Computed values

According to RS-DDH, C4H5N3O2 [P1] (at 3 gigapascals) has a calculated bandgap energy of 4.20 eV. At the GGA-PBEsol level, intermetallic Mg2Co2Ga3 [C2/m] shows a calculated bandgap energy of 0.00 eV. At the PBEsol+SOC level, intermetallic Mn7Cr [I4/mmm] (remark: doubtful) shows a calculated bandgap energy of 0.00 eV. According to mBJ, LiBa4Nb3O12 (lithium barium niobium oxide) [Im-3m] has a calculated bandgap energy of 3.32 eV.